| compound | lab value | theory | remark | formation energy [eV/atom] |
|---|---|---|---|---|
| δ-GaSe | GaSe (phase not stated): formation enthalpy = -146.4 kJ/mol (298 K) | r2SCAN+D3(BJ) | doubtful: it includes the strain energy of another functional's geometry | -0.68 |